Computed values

Crystal & Case & Theory & Remark & Result \\
\hline
gas-phase protolytic ligand exchange between Sn(CH$_3$)$_4$ and CH$_3$C(O)OH forming Sn(CH$_3$C(O)O)(CH$_3$)$_3$ and CH$_4$ & - & ωB97M-V//ωB97X-D3(BJ) & - & Eckart tunneling factor at the highest transition state (100 °C) 2.9; Eckart tunneling factor at the highest transition state (200 °C) 1.9; Eckart tunneling factor at the highest transition state (300 °C) 1.5; Eckart tunneling factor at the highest transition state (400 °C) 1.3 \\
near-interface oxygen vacancy in a-Al$_2$O$_3$/a-SiO$_2$ & a-Al$_2$O$_3$ side, 3.2 Å from interface 2, site with 3 Al nearest neighbors & HISS & one site in one model; a metastable level in HSE06; not converged with the cell's size; the same calculation in HSE06 missed its lab check & transition level above valence band of amorphous Al2O3 (+1/0) 3.79 eV \\